DFT results

r²SCAN molecular dynamics run on initially bare Mo(110), then modified (added H: 14.3 per nm²), recoil ejection of MoH from the surface, kick along the outward normal to the group MoH as a whole with ligands that it shared with its neighbours, which has 10 Mo-Mo, 2 Mo-H and 2 H-Mo bonds to the surface and whose Mo lies 1.08 Å below the highest atom, 0.84 nm² cell at 0 K, one trajectory after a recoil of 8.426 eV finished: PE gain (t = 144.26 fs) = 7.44 eV, PE gain (t = 194.8 fs) = 7.63 eV